Calculated properties

r²SCAN ΔSCF run on non-crystalline InGaZnO4, O atom (neighbours Ga at 1.93 Å (which has 4 O), Zn at 1.96 Å (3 O), In at 2.13 Å (5 O), In at 2.48 Å (5 O); 2.03 Å from the defect) at an O vacancy (charge +2; the missing O was bonded to 2 In and 1 Zn; nearest metals In at 1.9 Å, In at 2.3 Å, Zn at 2.4 Å, Ga at 3.4 Å and Ga at 3.5 Å) (remark: not checked against measurements; a learned potential made the glass; includes a lasting rearrangement of the glass; without the cell's charged background, about 0.2 eV higher per unit of positive charge) finished: EB(O 1s) − ⟨EB(O 1s, defect-free film)⟩ = 0.75 eV